Computed values

Crystal; Space group; Case; Theory; Remark; Result
TiN(111)/m-HfO2(001)/TiN(111) stack; -; "O atom (bonded to 3 Hf at 2.05 to 2.11 Å; 2.5 Å from the defect's centre; 3.3 Å into the monoclinic HfO2(001) from the electrode's outer plane) at interstitial O (0.9 Å outside the electrode's outer plane) in a stack"; PBEsol ΔSCF on r2SCAN geometries; "atoms' shifts narrowly missed their lab check; one small model of the interface"; "defect-induced shift in the O 1s binding energy of the same atom -0.07 eV; O 1s core-level shift in the initial-state approximation, with respect to the same atom in the absence of the defect -0.19 eV; final-state (screening) contribution to the O 1s binding energy shift relative to the same atom in the defect-free structure 0.12 eV"
amorphous In-Ga-Zn oxide (In:Ga:Zn = 2:1:2); -; "O atom (of a hydroxyl; neighbours Zn at 2.07 Å (which has 4 O), In at 2.13 Å (6 O), In at 2.19 Å (5 O); H at 0.998 Å; 1.0 Å from the defect) at interstitial H (charge +1; as a hydroxyl; nearest metals Zn at 2.4 Å, Zn at 2.4 Å, In at 2.5 Å, In at 2.6 Å and Ga at 2.7 Å), 1 eV broadening, energy scale calibrated to ZnO's measured peak"; LAK with a full core hole on r2SCAN geometries; "such values missed their lab check; a learned potential made the glass"; "O K-edge absorption onset at a cross section of 0.25 Mb 533.96 eV; center of gravity of the O K-edge absorption from 528 to 548 eV 539.64 eV; photon energy of the 1st of 2 absorption maxima at the oxygen K edge 535.3 eV; photon energy of O K-edge absorption peak 2 of 2 539.1 eV"
monoclinic HfO2; P21/c; interstitial As, charge +3; HSE06 (partly with r2SCAN force constants) + T-matrix; "not checked against measurements; the defect's scattering is probably a little low; a charged defect's resonance can depend on the cell's size; the host's anharmonic force constants fit less well than usual"; lowest phonon scattering resonance frequency (sharp or broad) from phase-shift analysis 3.1 THz
one Sc atom on free-standing pristine monolayer InSe; -; -; HSE06+rVV10 on r2SCAN+rVV10 geometries; the same calculation in r2SCAN+rVV10 missed its lab check; energy at the top of the pass-through barrier, relative to the atom far from the sheet -1.96 eV
amorphous Ga-Zn-O with Ga:Zn = 2:1; -; "Ga atom (with a share of the trapped electrons; neighbours O at 1.87, 1.97 and 1.98 Å; nearest metal Zn at 2.60 Å; 1.54 Å from the defect) at an O vacancy with one H 2.0 Å away (charge -1; as H on metal; the missing O was bonded to 2 Ga and 2 Zn; the metals nearest to the vacant site are Ga at 1.5 Å, Zn at 1.6 Å, Ga at 2.0 Å, Zn at 2.7 Å and Zn at 2.8 Å)"; r2SCAN; "such values missed their lab check; a learned potential made the glass; metals trap two of the electrons"; "⁷¹Ga quadrupolar coupling constant C_Q -25.5 MHz; quadrupolar asymmetry parameter ηQ 0.45"
O/Ni(100) (single adatom); -; -; transition-state theory on RPBE; the same calculation in r2SCAN+rVV10 missed its lab check on barriers; "surface-diffusion hop rate per path, lowest-barrier direction, 25 °C 760 s⁻¹; surface-diffusion hop rate per path, lowest-barrier direction, 100 °C 69000 s⁻¹; surface-diffusion hop rate per path, lowest-barrier direction, 250 °C 1.2e+07 s⁻¹; surface-diffusion hop rate per path, lowest-barrier direction, 400 °C 2e+08 s⁻¹"
Cp adsorbed on Al-terminated NiAl(100); -; -; optB88-vdW//rev-vdW-DF2; the same calculation in rev-vdW-DF2 missed its lab check; ΔE_form (ref. CH4(g) and H2(g)) 3.65 eV
HfSiO4; I41/amd; N dopant on an O site paired with a Si antisite on the Hf site (N(O)–Si(Hf)), charge -1, atom: Si with 1 N at 1.71 Å, 4 O at 1.74 to 2.06 Å and 1 Si at 2.61 Å, part of the defect; PBEsol ΔSCF on r2SCAN geometries; "such values missed their lab check; the frozen core may make Si's shifts 10 to 20% too large"; Si 2p core-level shift relative to the perfect crystal 1.07 eV